Within LAK on r2SCAN geometries, a Zn atom (bonded to 4 O; 3.14 Å from the defect) at an O vacancy with one H 3.4 Å away (charge -1; as H on metal; the missing O was bonded to 4 Zn; the metals nearest to the vacant site are In at 1.8 Å, Zn at 1.9 Å, Zn at 1.9 Å, Zn at 2.7 Å and Zn at 3.1 Å) in amorphous indium zinc oxide with an atomic In:Zn ratio of 1:3 (remark: such values missed their lab check; a learned potential made the glass; it may ionize in a larger cell; metals trap two of the electrons, and in HSE06 such forms are almost never as stable as charge +1) is found to have a ⁶⁷Zn quadrupole coupling C_Q (eQV_zz/h) of 10.5 MHz.
A Zn atom (bonded to 4 O; 2.80 Å from the defect) at an O vacancy holding one H (charge +1; as H on metal; the missing O was bonded to 2 In and 2 Zn; nearest metals In at 1.9 Å, Zn at 2.0 Å, Zn at 2.4 Å, In at 2.6 Å and Ga at 3.5 Å) in a-In–Ga–Zn–O with cation ratio In:Ga:Zn = 5:1:3 was studied in HSE06 on r2SCAN geometries (remark: such values missed their lab check; a learned potential made the glass), where its ⁶⁷Zn quadrupole coupling C_Q (eQV_zz/h) equals 25.1 MHz.
A Zn atom (neighbours O at 1.97, 1.97, 2.03 and 2.07 Å; nearest metal Ga at 2.78 Å; 2.9 Å from the defect) at interstitial H (charge +1; as a hydroxyl; nearest metals Ga at 2.5 Å, Ga at 2.5 Å, Zn at 2.9 Å, In at 3.0 Å and In at 3.9 Å) in a-In–Ga–Zn–O with cation ratio In:Ga:Zn = 1:2:1 was studied in LAK on r2SCAN geometries (remark: such values missed their lab check; a learned potential made the glass), where its ⁶⁷Zn quadrupole coupling C_Q (eQV_zz/h) equals -20.8 MHz and its electric field gradient asymmetry parameter equals 0.84.
A Zn atom (bonded to 4 O; 3.16 Å from the defect) at an O vacancy (charge +2; the missing O was bonded to 2 In and 1 Zn; nearest metals Zn at 2.4 Å, Zn at 2.6 Å, In at 2.7 Å, In at 3.0 Å and In at 3.1 Å) in a-In–Ga–Zn–O with cation ratio In:Ga:Zn = 2:1:3 was studied in r²SCAN (remark: such values missed their lab check; a learned potential made the glass), where its ⁶⁷Zn quadrupole coupling C_Q (eQV_zz/h) equals 19.5 MHz and its electric field gradient asymmetry parameter equals 0.22.
Within LAK on r2SCAN geometries, a Zn atom (bonded to 4 O; 3.88 Å from the defect) at interstitial H (charge +1; as a hydroxyl; nearest metals Zn at 2.4 Å, Ga at 2.4 Å, Zn at 2.6 Å, In at 2.7 Å and Ga at 2.8 Å) in amorphous In-Ga-Zn oxide (In:Ga:Zn = 1:1:4) (remark: such values missed their lab check; a learned potential made the glass; includes a lasting rearrangement of the glass) is found to have a ⁶⁷Zn quadrupole coupling C_Q (eQV_zz/h) of -17.1 MHz.
Within LAK on r2SCAN geometries, a Zn atom (bonded to 4 O; 3.51 Å from the defect) at an O vacancy (charge 0; the missing O was bonded to 1 Ga and 3 Zn; nearest metals Ga at 1.4 Å, Zn at 1.7 Å, Zn at 1.7 Å, Zn at 2.3 Å and Zn at 3.3 Å) in amorphous In-Ga-Zn oxide (In:Ga:Zn = 1:1:2) (remark: such values missed their lab check; a learned potential made the glass) is found to have a ⁶⁷Zn quadrupole coupling C_Q (eQV_zz/h) of 19.8 MHz.
Within HSE06 on r2SCAN geometries, a Zn atom (bonded to 5 O; 3.62 Å from the defect) at an O vacancy holding one H (charge -1; as H on metal; the missing O was bonded to 1 Ga and 3 Zn; nearest metals Ga at 1.7 Å, Zn at 1.9 Å, Zn at 2.1 Å, Zn at 2.3 Å and Ga at 3.5 Å) in amorphous Ga-Zn oxide (Ga:Zn = 1:2) (remark: such values missed their lab check; a learned potential made the glass; metals trap two of the electrons, and in HSE06 such forms are almost never as stable as charge +1) is found to have a ⁶⁷Zn quadrupole coupling C_Q (eQV_zz/h) of -12.4 MHz.
A Zn atom (bonded to 3 O and 1 H; to 4 O without the defect; 1.66 Å from the defect) at an O vacancy holding two H (charge 0; as two H on metals; the missing O was bonded to 2 Ga and 2 Zn; nearest metals Zn at 1.9 Å, Ga at 2.0 Å, Ga at 2.1 Å, Zn at 2.4 Å and Zn at 3.4 Å) in a-In–Ga–Zn–O with cation ratio In:Ga:Zn = 1:3:2 was studied in r²SCAN (remark: such values missed their lab check; a learned potential made the glass), where its ⁶⁷Zn quadrupole coupling C_Q (eQV_zz/h) equals -17.3 MHz and its electric field gradient asymmetry parameter equals 0.49.
A Zn atom (bonded to 5 O; 3.90 Å from the defect) at an O vacancy holding one H (charge +1; as H on metal; the missing O was bonded to 1 In, 2 Ga and 1 Zn; nearest metals Ga at 1.8 Å, Zn at 2.1 Å, Ga at 2.3 Å, In at 2.4 Å and Ga at 3.5 Å) in a-In–Ga–Zn–O with cation ratio In:Ga:Zn = 1:4:1 was studied in r²SCAN (remark: such values missed their lab check; a learned potential made the glass), where its ⁶⁷Zn quadrupole coupling C_Q (eQV_zz/h) equals 25.6 MHz and its electric field gradient asymmetry parameter equals 0.40.
A Zn atom (bonded to 4 O; to 5 O without the defect; 3.02 Å from the defect) at an O vacancy holding one H (charge -1; as H on metal; the missing O was bonded to 2 Ga and 1 Zn; nearest metals Ga at 1.9 Å, Zn at 2.1 Å, Ga at 2.6 Å, Zn at 3.0 Å and Zn at 3.1 Å) in amorphous gallium zinc oxide with an atomic Ga:Zn ratio of 1:1 was studied in HSE06 on r2SCAN geometries (remark: such values missed their lab check; a learned potential made the glass; metals trap two of the electrons), where its ⁶⁷Zn quadrupole coupling C_Q (eQV_zz/h) equals 35.6 MHz.
Within r2SCAN with semicore states, a Zn atom (bonded to 3 O at 1.86 to 1.94 Å) in amorphous indium zinc oxide with an atomic In:Zn ratio of 1:5 (undefected host, quenched structure no. 6) (remark: such values missed their lab check; a learned potential made the glass) is found to have a ⁶⁷Zn quadrupole coupling C_Q (eQV_zz/h) of 52.9 MHz.
Within LAK on r2SCAN geometries, a Zn atom (bonded to 5 O; to 4 O without the defect; 2.42 Å from the defect) at interstitial H (charge -1; as a hydroxyl; nearest metals Zn at 2.4 Å, Zn at 2.4 Å, Zn at 2.4 Å, Ga at 2.6 Å and In at 2.7 Å) in a-In–Ga–Zn–O with cation ratio In:Ga:Zn = 5:1:6 (remark: such values missed their lab check; a learned potential made the glass; it may ionize in a larger cell; metals trap two of the electrons, and in HSE06 such forms are almost never as stable as charge +1; includes a lasting rearrangement of the glass) is found to have a ⁶⁷Zn quadrupole coupling C_Q (eQV_zz/h) of 13.4 MHz.
A Zn atom (with a share of the trapped electrons; neighbours O at 1.97, 2.09 and 2.22 Å; nearest metal Zn at 2.39 Å; 3.76 Å from the defect) at interstitial H (charge -1; as a hydroxyl; nearest metals Ga at 2.4 Å, Zn at 2.5 Å, Zn at 3.1 Å, Ga at 3.1 Å and Zn at 3.2 Å) in amorphous gallium zinc oxide with an atomic Ga:Zn ratio of 2:1 was studied in LAK on r2SCAN geometries (remark: such values missed their lab check; a learned potential made the glass; it may ionize in a larger cell; metals trap two of the electrons), where its ⁶⁷Zn quadrupole coupling C_Q (eQV_zz/h) equals 22.4 MHz and its electric field gradient asymmetry parameter equals 0.75.
A Zn atom (bonded to 4 O at 1.97 to 2.06 Å) in amorphous gallium zinc oxide with an atomic Ga:Zn ratio of 5:1 (undefected host, quenched structure no. 3) was studied in r2SCAN with semicore states (remark: such values missed their lab check; a learned potential made the glass), where its ⁶⁷Zn quadrupole coupling C_Q (eQV_zz/h) equals -18.9 MHz.
A Zn atom (with a share of the trapped electrons; neighbours O at 2.05, 2.06 and 2.14 Å; nearest metal Zn at 2.42 Å; 3.67 Å from the defect) at interstitial H (charge -1; as a hydroxyl; nearest metals Zn at 2.3 Å, Zn at 2.3 Å, Zn at 2.4 Å, Zn at 2.6 Å and Zn at 2.9 Å) in amorphous Ga-Zn oxide (Ga:Zn = 1:5) was studied in LAK on r2SCAN geometries (remark: such values missed their lab check; a learned potential made the glass; it may ionize in a larger cell; metals trap two of the electrons, and in HSE06 such forms are almost never as stable as charge +1; includes a lasting rearrangement of the glass), where its ⁶⁷Zn quadrupole coupling C_Q (eQV_zz/h) equals 34.9 MHz and its electric field gradient asymmetry parameter equals 0.05.
A Zn atom (bonded to 3 O; to 4 O without the defect; 2.22 Å from the defect) at interstitial H (charge -1; as a hydroxyl; nearest metals Zn at 2.2 Å, Zn at 2.4 Å, Zn at 2.5 Å, Zn at 2.5 Å and Zn at 2.6 Å) in amorphous indium zinc oxide with an atomic In:Zn ratio of 1:2 was studied in HSE06 on r2SCAN geometries (remark: such values missed their lab check; a learned potential made the glass; it may ionize in a larger cell; metals trap two of the electrons, and in HSE06 such forms are almost never as stable as charge +1; includes a lasting rearrangement of the glass), where its ⁶⁷Zn quadrupole coupling C_Q (eQV_zz/h) equals 47.3 MHz.